monoclinic MnCrTe4 (P2/m, no. 10) | r2SCAN+rVV10 | Te 5p orbital occupancy per atom 4.4 | band center ε_5p − EF of occupied Te states -2.74 eV
V6AuGe (Pm-3) | DFT-r2SCAN | absorption cross section per unit volume of a small sphere in water from 400 to 700 nm 11 μm²/μm³ | absorption cross section per unit volume of a small sphere in water from 700 to 1350 nm 3.4 μm²/μm³
triclinic C22H24N2O6S (P1, no. 1) | r2SCAN+rVV10 | conduction-band effective mass 32.00 m_e
hexagonal La2PtIn3 (P6_3/mmc, no. 194) | DFT-r2SCAN | absolute value of eQV_zz/h at the indium nucleus 180 MHz | highest-frequency In NQR line 28.3 MHz
monoclinic La6PtAs2S3 (C2/m, no. 12) | r2SCAN+rVV10 | La 5d orbital occupancy per atom 2.0 | La 4f orbital occupancy per atom 0.2 | band center ε_4f − EF of occupied La states -2.58 eV | Pt 5d orbital occupancy per atom 8.9 | band center ε_5d − EF of occupied Pt states -3.56 eV | As 4s orbital occupancy per atom 1.4
tetragonal KNaCeBr6 (P4_2nm, no. 102) | DFT-HSE06 | calculated VBM–CBM gap 2.31 eV
monoclinic Na3UTe4 (P2/c, no. 13) | r2SCAN+rVV10 | V/N 31.6 A^3/atom
trigonal TlNiCoCl6 (P312, no. 149) | r2SCAN+U+rVV10 | magnetic moment per atom 0.22 μB per atom
triclinic C11H9Cl2N3O (P-1, no. 2) | r2SCAN+rVV10 | energy spacing of the two uppermost valence bands 0.00 eV
BiCu2Se3 (Cc) | r2SCAN+rVV10 | mean Bi Bader volume 27.5 Å3 | mean Cu Bader volume 14.7 Å3 | mean Se Bader volume 28.1 Å3
tetragonal ordered Ni3Ga0.5Al0.5 (P4/mmm, no. 123) | DFT-r2SCAN | Ni 3d orbital occupancy per atom 8.8 | band center ε_3d − EF of occupied Ni states -2.03 eV | Ga 4s orbital occupancy per atom 1.3 | band center ε_4s − EF of occupied Ga states -7.37 eV | Ga 4p orbital occupancy per atom 2.5 | band center ε_4p − EF of occupied Ga states -4.39 eV
tetragonal VRh4Zn2Sn (P4/mmm, no. 123) | DFT-r2SCAN | G 78.0 GPa | tensile modulus 207 GPa | transverse contraction ratio 0.33 | theoretical density 10.4 g/cm³ | bulk modulus (K) 200 GPa | Ranganathan–Ostoja-Starzewski anisotropy index 0.64